formula, space group, case, theory, result
SnGeTi2O8, P3, at 1.5 GPa, HSEsol, calculated band gap 5.4 eV
VTiO3, Pm-3m, P = 4 GPa, PBE+U, density of states within about 0.2 eV of the Fermi level 0.610 states/eV per atom; spin polarisation near the Fermi level 99.98 %; largest spin moment on one atom 2.652 μB
BaPbZr2O6, Amm2, -, r2SCAN meta-GGA, lattice constant a 8.362 Å; lattice constant b 5.914 Å; lattice constant c 5.981 Å; density 6.994 g/cm³; mean distance to the nearest neighbour 2.171 Å
BiSb3Se3Te3, R3m, -, PET-OMat-S+D3(BJ) (machine-learned potential), bulk modulus 38 GPa